Computed values

CdSe in P63mc, on the lattice of CdS | LDA | computed band gap Eg 0.75 eV [lab value: unstrained CdSe (hexagonal, P63mc): band gap = 1.75 eV]
LuIn2Ga in P4/mmm | revTPSS | computed band gap Eg 0.00 eV